Calculated properties

crystal	system	theory	remark	result
OH-terminated amorphous SiO₂ (4.1 OH nm⁻²)	reaction [C4H12NSi]* + RuCpEt(CO)2 → [C4H12NSi]Ru(C5H5)Et(CO)* + CO (RuCpEt(CO)2 = dicarbonyl(cyclopentadienyl)(ethyl)ruthenium) at a full inhibitor layer of bis(dimethylamino)dimethylsilane (bound by SiMe2(NMe2)2 + H* → SiC4H12N* + C2H7N; 2.1 per nm²), 1.45 nm² cell	HSE06-D3(BJ)//r2SCAN+rVV10	not checked against measurements; from a constrained structure, not a true saddle; one patch of a glass that a learned potential made; the slab has a lower form	TS energy relative to separated reactants 1.94 eV; activation energy Ea referenced to the adsorbed state 2.74 eV
clean ruthenium (0001) surface	reaction HfCp2Me2 → C12H15Hf* + H* (by C-H scission; HfCp2Me2 = bis(cyclopentadienyl)dimethylhafnium) at a full inhibitor layer of (dimethylamino)trimethylsilane (bound by SiMe3(NMe2) → SiC5H14N* + ½ H2; 1.9 per nm²), less one molecule per cell,, 1.57 nm² cell	r2SCAN+rVV10	not checked against measurements; an unconfirmed saddle; the inhibitors move aside, over an unknown barrier	TS energy relative to separated reactants -1.31 eV; activation energy Ea referenced to the adsorbed state 0.31 eV; shift of the transition-state energy by the inhibitor, inhibited less uninhibited surface, each at its best site 0.07 eV
clean (100) surface of TiN	reaction RuCpEt(CO)2 → Ru(C5H5)(CO)2* + Et* (RuCpEt(CO)2 = dicarbonyl(cyclopentadienyl)(ethyl)ruthenium) at a full inhibitor layer of bis(dimethylamino)dimethylsilane (bound by SiMe2(NMe2)2 → SiC4H12N* + C2H6N*; 1.1 per nm²), 1.78 nm² cell	r2SCAN+rVV10	not checked against measurements; its electronic state is in doubt; other bonds change too; the inhibitors move aside, over an unknown barrier	TS energy relative to separated reactants 0.60 eV; activation energy Ea referenced to the adsorbed state 1.44 eV; shift of the transition-state energy by the inhibitor, inhibited less uninhibited surface, each at its best site 0.93 eV; reaction energy with the products still adsorbed, referenced to the separated reactants -0.65 eV
clean tungsten (110) surface	reaction MoCl5 → MoCl5* (between the inhibitors) at a full inhibitor layer of pinacolborane (bound by HBpin → BC6H12O2* + ½ H2; 2.7 per nm²), 1.48 nm² cell	optB88-vdW//r2SCAN+rVV10	not checked against measurements; the inhibitors move aside, over an unknown barrier; the top may be a constrained point on the way into the layer	TS energy relative to separated reactants -0.77 eV
OH-terminated amorphous HfO₂ (6.7 OH nm⁻²)	reaction [C5H13O2Si]* + MoCl5 → Cl* + [C5H13O2Si]MoCl4* at a full inhibitor layer of trimethoxy(propyl)silane (bound by Si(nPr)(OMe)3 + H* → SiC5H13O2* + CH4O; 2.5 per nm²), 1.19 nm² cell	rev-vdW-DF2//r2SCAN+rVV10	not checked against measurements; an unconfirmed saddle; one patch of a glass that a learned potential made	TS energy relative to separated reactants 0.77 eV; activation energy Ea referenced to the adsorbed state 1.36 eV
clean copper (111) surface	reaction C8H17S* + H2O → OctSH + OH* at a full inhibitor layer of 1-octanethiol (bound by OctSH → C8H17S* + ½ H2; 6.1 per nm²), 1.48 nm² cell	optB88-vdW//r2SCAN+rVV10	r2SCAN+rVV10 missed its lab check on layers' densities and losses; a higher saddle may lie on the way; a lower path may exist	TS energy relative to separated reactants 1.03 eV; highest barrier measured from an on-path minimum 0.65 eV
a-Si₃N₄ with 4.3 NH₂/nm² and 4.3 NH/nm²	reaction [C6H5O]* + MoCl5 → Cl* + [C6H5O]MoCl4 at a full inhibitor layer of phenol (bound by phenol → C6H5O* + H*; 1.7 per nm²), 1.16 nm² cell	r2SCAN+rVV10	not checked against measurements; from a constrained structure, not a true saddle; its edge-sharing tetrahedra may be unusually reactive; one patch of a glass that a learned potential made; the slab has a lower form	TS energy relative to separated reactants 0.43 eV; activation energy Ea referenced to the adsorbed state 2.01 eV
OH-terminated amorphous Al₂O₃ (7.2 OH nm⁻²)	reaction O-H* + MoO2Cl2 → O-MoO2Cl* + HCl at a full inhibitor layer of octylphosphonic acid (bound by OctPO3H2 → OctPO3H2*; 4.5 per nm²), 1.11 nm² cell	ωB97M-V//r2SCAN+rVV10	not checked against measurements; an unconfirmed saddle; one patch of a glass that a learned potential made; the reference layer relaxed to a lower form; the slab has a lower form	TS energy relative to separated reactants 1.52 eV; activation energy Ea referenced to the adsorbed state 1.98 eV